DFT results

CuMg3Sc4 in P4/mmm, #123 by DFT-LDA -> volumetric mass density 3.22 g/cm³, E_hull (compound itself excluded from the hull) 22 meV/atom, DOS at E_F 1.14 per eV per atom
Eu3B2O6 in C2/c, #15 by HSE06 hybrid DFT -> theoretical E_g (direct) 2.36 eV